DFT results

## reaction Ru(Me-amd)2(CO)2(g) + 1/2 CH3OH(g) → Ru(s) + 4 HCN(g) + 5/2 CO(g) + 4 CH4(g), Me-amd: N,N'-dimethylacetamidinate
ωB97M-V with measured sublimation enthalpies results
remark: this method missed its lab check
reaction enthalpy at 298 K: 3.22 eV

## 4H-SiC(0001) with 1 ML of OH atop the surface Si atoms, band of the bend of OH bonded to Si (mixed with the Si-O stretch of OH bonded to Si; motion of the slab's own bonds; 7 modes per cell) at the reacting site after the step O-H* + HfCl4 → O-HfCl3* + HCl, 1.0 nm² surface cell
rev-vdW-DF2 results
remark: not checked against measurements; an idealized termination; the product may have lower forms
infrared intensity (per cell, field normal to the surface): 180 km/mol

## ordered Mg0.125Zn0.875Se (No. 216), Cr_{Zn}, ordered compound, not a random alloy, Wyckoff site 4b, 4 × Se at d_avg = 2.47 Å
r²SCAN results
local moment on the Cr atom (charge 0, in its PAW sphere): 3.38 μB
local moment on the Cr atom (charge -1, in its PAW sphere): 3.75 μB

## NH4⁺-assisted cleavage by F⁻ of the Si–Ge bond in a SiH(GeH3)(OH)-GeH3 cluster representing SiGe in water, with 3 extra water molecules treated explicitly, 1 mol L⁻¹ preassembled etchant, via an associative pathway
r²SCAN-D4/SMD//B3LYP-D4 results
remark: this method missed its lab check; no saddle was found, so a constrained structure stands in for it
Gibbs energy of the first transition state relative to the separated reactants (Si-F forms, 25 °C): 34.9 kJ/mol

## fluorinated m-ZrO2 (001) bearing 7.5 bridge-bonded F per nm², recoil ejection of ZrF2 from the surface, kick along the outward normal to the entire ZrF2 group with the ligands it shares with neighbours, 4 Zr–O and 2 F–Zr surface bonds, Zr 1.14 Å beneath the top atom, cell area 1.07 nm², 0 K
r²SCAN molecular dynamics results
remark: not checked against measurements; may be off, as the trajectory didn't conserve energy well; it passes close to another atom; a weaker kick sends it skimming sideways, and might free it in the end; the threshold for a recoil of one of its atoms alone could be quite different
threshold recoil energy (at which the Zr leaves as ZrF2O): 13.4 eV

## hydroxyl-terminated α-Al2O3(0001) at a bridging OH coverage of 15.3 nm⁻², Ru atom (in a molecule with no bond to the surface; bonded to 10 C) of intact adsorbed RuCp2, adsorbed at an areal density of 0.73/nm²
HSE06 ΔSCF on r²SCAN+rVV10 geometries results
remark: its lab check passed, but had no case like this; its calibration, in a metal, may not carry over; less sure for a transition metal in a compound
core-level Ru 3d5/2 binding energy (from the vacuum level of the adsorbate-free surface, calibrated to one measured line): 284.92 eV

## HCOOH* → CHOH* + O* on EtCp-precovered Ir(211) (1.6 EtCp/nm²), supercell area of 1.82 nm²
harmonic transition-state theory on optB88-vdW//rev-vdW-DF2 results
remark: the same calculation in rev-vdW-DF2 missed its lab check on clean surfaces' barriers
log10 of the forward rate constant in s⁻¹ (200 °C): 5.6
log10 of the forward rate constant in s⁻¹ (300 °C): 6.8
log10 of the forward rate constant in s⁻¹ (400 °C): 7.7
log10 of the backward rate constant in s⁻¹ (300 °C, per site at unit coverages): 1.1

## GaN (gallium(III) nitride), Mn_{Ga}-Va_{Ga} pair, charge -3, spin 2, about Cs symmetry, nucleus: Mn with 4 N at 1.83 to 2.07 Å, part of the defect and with the most spin
r²SCAN on HSE06 geometries results
remark: may be spin-contaminated
net spin on the atom (in its Voronoi cell): 3.833 electrons